DFT results

Within N12, ordered Ca2Al1.5Ga0.5O5 (Cm) (remark: doubtful) is found to have a hole mass (harmonic mean over directions) of 1.349 m_e.
Within r2SCAN+D3(BJ), Ge substituting for Ga in Pt3GaO8 (R-3m) (1 in 4) is found to have a lattice constant a of 6.137 Å, a lattice constant c of 12.89 Å, a mean distance from the doped site to its 6 nearest neighbours of 1.943 Å and a change in volume per atom of -0.073 %.
Within PBEsol, a Mg2La3Au3Sn(010) slab (Amm2) (d_slab = 19.6 Å) is found to have a work function of 3.07 eV.
a Zr3MoRu2Si3(010) slab (Amm2) (d_slab = 5.9 Å) was studied in PBEsol, where its work function equals 4.00 eV.
CaNiSi3 (I4mm) was studied in HSE06 (remark: doubtful: it includes the strain energy of another functional's geometry), where its formation energy equals -0.46 eV per atom.
P(S) (site 1 of 2) in TaS2H (R3m) (1-in-14 replacement) was studied in LDA (remark: doubtful), where its net spin moment of the cell equals 0.000 μB and its largest spin moment on one atom equals 0.000 μB.
Ga3B4P7 (I-4m2) was studied in PBEsol, where its shear modulus (Hill average) equals 90.81 GPa, its Young's modulus (Hill average) equals 218.9 GPa, its elastic constant C11 equals 252.8 GPa and its elastic constant C12 equals 35.61 GPa.
Neutral V(Mo) in Be12Mo (I4/mmm) (in the molybdenum-rich limit, using a cell of 52 atoms) was studied in PBEsol, where its formation energy equals 3.53 eV.
Within PBEsol, a (111) film of AuGa2 (ca. 10 Å thick, outermost gallium exchanged for indium) is found to have a density of states within about 0.2 eV of the Fermi level of 0.435 states/eV per atom.
Within r2SCAN, a La2NiGa6(111) slab (Fm-3m) (d_slab = 20.4 Å) is found to have a calculated band gap of 0.00 eV.
Bi2Fe4SO8 (Pm) (short dopant–dopant distance) was studied in SevenNet-0 (machine-learned potential) (remark: not the ground state), where its interaction energy of the pair (negative for attraction) equals 0.270 eV.
Within r2SCAN, neutral F(i) in ZnNbF6 (R-3) (32-atom cell, chemical potentials of the pure elements) is found to have a formation energy of -4.12 eV.